Calculated properties

When the gas-phase dissociation V(NtBu)I3⁻ → V(NtBu)I2⁻ + I is calculated with ωB97M-V//ωB97X-D3(BJ) (remark: not checked against measurements; far from the other functionals; the double hybrid and the other functionals disagree), the fragmentation energy at 0 K is 2.53 eV. We ran ωB97M-V//ωB97X-D3(BJ) on the gas-phase dissociation TiCl4(py)⁻ → TiCl3(py)⁻ + Cl (py: pyridine) (remark: not checked against measurements; far from the other functionals) and found that its fragmentation energy at 0 K is 4.09 eV. We ran ωB97M-V//ωB97X-D3(BJ) on the gas-phase dissociation Sb(NEtMe)2(OH)⁺ → Sb(NEtMe)(OH)⁺ + NEtMe (remark: not checked against measurements) and found that its fragmentation energy at 0 K is 1.55 eV. When the gas-phase dissociation NbCl5(NHMe2)⁻ → NbCl4(NHMe2)⁻ + Cl is calculated with ωB97M-V//ωB97X-D3(BJ) (remark: not checked against measurements; far from the other functionals), the fragmentation energy at 0 K is 3.53 eV. When the gas-phase dissociation YCp2H⁻ → YCp2⁻ + H is calculated with ωB97M-V//ωB97X-D3(BJ) (remark: not checked against measurements; spin-contaminated), the fragmentation energy at 0 K is 3.12 eV. We ran ωB97M-V//ωB97X-D3(BJ) on the gas-phase dissociation Zr(SiH3)(NMe2)3⁺ → Zr(SiH3)(NMe2)2⁺ + NMe2 (remark: not checked against measurements) and found that its fragmentation energy at 0 K is 2.54 eV. We ran ωB97M-V//ωB97X-D3(BJ) on the gas-phase dissociation Ti(CH2tBu)Cl3⁻ → TiCl3⁻ + CH2tBu (remark: not checked against measurements) and found that its fragmentation energy at 0 K is 2.34 eV. When the gas-phase dissociation YCl2(NEt2)⁺ → YCl2 + NEt2⁺ (rearranged) is calculated with ωB97M-V//ωB97X-D3(BJ) (remark: not checked against measurements), the fragmentation energy at 0 K is 1.35 eV. We ran ωB97M-V//ωB97X-D3(BJ) on the gas-phase dissociation IrCp(CO)(thf)⁻ (in loosely held pieces) → Ir(CO)(thf)⁻ + Cp (thf: tetrahydrofuran) (remark: not checked against measurements) and found that its fragmentation energy at 0 K is 3.36 eV. When the gas-phase dissociation CoCp(C2Me2)(CO)⁻ (rearranged) → Co(C2Me2)(CO) + Cp⁻ (C2Me2: 2-butyne) is calculated with ωB97M-V//ωB97X-D3(BJ) (remark: not checked against measurements; the double hybrid and the other functionals disagree), the fragmentation energy at 0 K is 2.12 eV. We ran ωB97M-V//ωB97X-D3(BJ) on the gas-phase dissociation AsMe2(OtBu)⁺ → AsMe2 + OtBu⁺ (rearranged) (remark: not checked against measurements) and found that its fragmentation energy at 0 K is 0.99 eV. We ran ωB97M-V//ωB97X-D3(BJ) on the gas-phase dissociation Zr(NHtBu)(OMe)3⁺ → Zr(NHtBu)(OMe)2⁺ (rearranged) + OCH3 (remark: not checked against measurements) and found that its fragmentation energy at 0 K is 2.99 eV. We ran ωB97M-V//ωB97X-D3(BJ) on the gas-phase dissociation SMe⁺ (rearranged) → CH3 + S⁺ (parent molecule: methanethiyl radical) (remark: not checked against measurements) and found that its fragmentation energy at 0 K is 5.70 eV. We ran ωB97M-V//ωB97X-D3(BJ) on the gas-phase dissociation CrCp(CO)(NO)⁻ → Cr(CO)(NO)⁻ + Cp (remark: not checked against measurements; spin-contaminated; a ground state's spin is unsure) and found that its fragmentation energy at 0 K is 3.70 eV. We ran ωB97M-V//ωB97X-D3(BJ) on the gas-phase dissociation Hf(OMe)3(OSiMe3)⁺ → Hf(OMe)3⁺ + OSiMe3 (remark: not checked against measurements) and found that its fragmentation energy at 0 K is 3.10 eV. We ran ωB97M-V//ωB97X-D3(BJ) on the gas-phase dissociation CrO2(OiPr)2⁺ → CrO(OiPr)2 + O⁺ (remark: not checked against measurements; the double hybrid and the other functionals disagree; the ion is at best metastable) and found that its fragmentation energy at 0 K is 8.29 eV.